compound	space group	case	functional	result	expt.
CaY2S4 (calcium yttrium sulfide)	Cmmm, #65	-	r2SCAN+rVV10	bulk modulus B_0 68 GPa	-
Sc2WCoOs4B2	P4/mbm, #127	-	r2SCAN meta-GGA	bulk modulus B_0 279 GPa	-
TlH3Br4	R-3c, #167	(10-10)-oriented surface	r2SCAN+rVV10	surface energy σ 0.14 J/m2	-
VRuAs (vanadium ruthenium arsenide)	P-62m, #189	-	r2SCAN meta-GGA	lowest Γ-point optical vibrational wavenumber 120 1/cm; highest zone-centre vibrational wavenumber excluding the longitudinal-optical (LO) shift 306 1/cm	-
silver antimony diselenide	R-3m, #166	-	r2SCAN+rVV10	crystal density 6.87 g/cc; energy relative to the most stable decomposition products 11 meV/atom; cohesive energy per atom 3.06 eV per atom	density = 6.6 g/cm³ (rhombohedral)
Sr2SnC3 (strontium tin carbide)	Pbam, #55	-	r2SCAN+rVV10	V/N 20.9 Å³/atom	-
Sc2Ge2Te5	P2_1/m, #11	-	r2SCAN+rVV10	calculated energy band gap 0.13 eV	-
C5HB2N2	R-3m, #166	-	derived from diffusion Monte Carlo on cohesion (with LDA's fixed nodes) and from the RPA on formation and cohesion (on r2SCAN's orbitals)	cohesive energy missed by the RPA 0.42 eV per atom	-
CoRh2	P42/mnm	-	r2SCAN meta-GGA	heat of formation 0.12 eV per atom	-
MgCd2ZnTe4 (magnesium cadmium zinc telluride)	I-4, #82	-	HSE06 hybrid DFT	calculated smallest direct gap 2.08 eV	-
Mg5VO6	C2/m	-	r2SCAN+U	shear modulus of elasticity 129 GPa; E 309 GPa	-
SrSc2TiS6	C2/m	-	r2SCAN meta-GGA	heat of formation -2.06 eV per atom	-
NiHfS3 (nickel hafnium sulfide)	P-31c, #163	-	r2SCAN+rVV10	magnetic moment 0.00 μB per atom	-
ZnSeF6	P-1, #2	-	r2SCAN+rVV10	calculated smallest direct gap 5.24 eV	-
CmSI	Pmmn, #59	-	r2SCAN+rVV10	shear modulus of elasticity 13 GPa; E 31 GPa	-
HfCo2Be intermetallic	Fm-3m, #225	(110)-oriented surface	r2SCAN meta-GGA	surface energy σ 2.16 J/m2	-
Fe2NiPdAl4 intermetallic	R-3m, #166	-	r2SCAN+rVV10	shear modulus of elasticity 92 GPa; E 226 GPa	-
YSc4N5	P63/mmc	-	r2SCAN meta-GGA	heat of formation -1.97 eV per atom	-
Ba3LaCuAs4 (barium lanthanum copper arsenide)	Pc, #7	-	r2SCAN meta-GGA	crystal density 5.32 g/cc; energy relative to the most stable decomposition products 41 meV/atom; cohesive energy per atom 4.07 eV per atom	-
AgNbO4	P-1	-	r2SCAN meta-GGA	V/N 13.7 Å³/atom	-
LuFe3CoB (lutetium iron cobalt boride)	P6/mmm, #191	-	r2SCAN meta-GGA	heat of formation -0.20 eV per atom	-
GaSiO2(BO3)	P2_1, #4	-	r2SCAN meta-GGA	heat of formation -2.54 eV per atom	-
Mg5B4	P-3m1	-	r2SCAN meta-GGA	crystal density 2.23 g/cc; energy relative to the most stable decomposition products 10 meV/atom; cohesive energy per atom 3.81 eV per atom; N(E_F) 0.23 per eV per atom	-
BePdF6 (beryllium palladium fluoride)	P2_1/c, #14	(111)-oriented surface	r2SCAN meta-GGA	surface energy σ 0.40 J/m2	-